Zr₂AlSi₂ (space group C2/c, #15) / DFT (PBEsol) / N(E) within ~0.2 eV of E_F: 0.447 states/eV per atom / Voigt–Reuss–Hill shear modulus: 81.69 GPa / aggregate Young's modulus Y (VRH): 205.5 GPa / polycrystalline Poisson's ratio ν (Hill average): 0.258 / longitudinal wave speed c_L in a polycrystal: 6.884 km s⁻¹ / polycrystalline transverse sound velocity: 3.933 km s⁻¹
Sc₃As₂S, slab model of the (010) surface, about 8 Å thick, with Al for the outermost Sc / BEEF-vdW / N(E) within ~0.2 eV of E_F: 0.187 states/eV per atom
aluminum (Al) (space group P4₁32, #213), (0 0 1) surface plane, 6.9 Å film / HSE06 hybrid DFT / N(E) within ~0.2 eV of E_F: 0.383 states/eV per atom
HfNiGe₂ (space group Pmn2₁, #31), (1 0 0) surface plane, 3.9 Å film / r2SCAN+rVV10 / N(E) within ~0.2 eV of E_F: 0.354 states/eV per atom